Within transition-state theory with Eckart tunneling on ωB97M-V//ωB97X-D3(BJ), the gas-phase ligand exchange Al(CH3)2Cl + GeH4 → AlH(CH3)Cl + GeH3CH3 (remark: not checked against measurements) is found to have a base-10 logarithm of the high-pressure-limit probability of reaction per collision at 100 °C of -22.1, a base-10 logarithm of the high-pressure-limit probability of reaction per collision at 200 °C of -18.4, a base-10 logarithm of the high-pressure-limit probability of reaction per collision at 300 °C of -16.0 and a base-10 logarithm of the high-pressure-limit probability of reaction per collision at 400 °C of -14.2. Ar at a vacancy trap site in Pt (Fm-3m) (Ar adjacent to 12 Pt) was studied in r²SCAN (remark: run without spin, though r2SCAN would give the crystal moments), where its QTAIM atomic charge q(Ar) equals -0.05 e and its V$_{Bader}$(Ar) equals 13.5 Å3. An O atom (in O2; bonded to O, and to C of the surface) of reacted O2 (turned into CH3O2 (with CH3 from the slab, on Si)) on TMS-silylated amorphous SiO$_{2}$ with 2.1 O-SiMe3 and 2.1 OH per nm² (at a coverage of 0.69/nm²) was studied in r2SCAN ΔSCF on r2SCAN+rVV10 geometries (remark: its lab check passed, but had no case like this; one small patch, and a learned potential made the glass; the surface is metastable, as it has a lower form; other products may be lower; less sure, as electrons probably drifted into a level that the hole pulls down), where its E$_{B}$(O 1s) (adsorbate-free surface E$_{vac}$ = 0, calibrated to one experimental line) equals 538.55 eV, its O 1s binding energy shift relative to the substrate peak equals 0.96 eV and its final-state contribution to the O 1s core-level shift relative to the substrate peak equals -0.14 eV. Within r²SCAN, an extra Mg atom in amorphous W4N (relaxed from the largest voids, mean over sites) (remark: a learned potential made the glass) is found to have a Q$_{B}$(Mg), relaxed site of 1.62 e, a volume assigned to magnesium at rest by Bader partitioning of the charge density of 4.5 Å3, a Mg magmom, relaxed site of 0 μ_B and a shortest interatomic distance from Mg after relaxation of 2.06 Å.